Simulation summary

At the r2SCAN level, D019 Ti3Sn (P63/mmc) shows a density of states within about 0.2 eV of the Fermi level of 0.972 states/eV per atom.
According to LDA, A15 V3Au (Pm-3n) has a density of states within about 0.2 eV of the Fermi level of 1.722 states/eV per atom.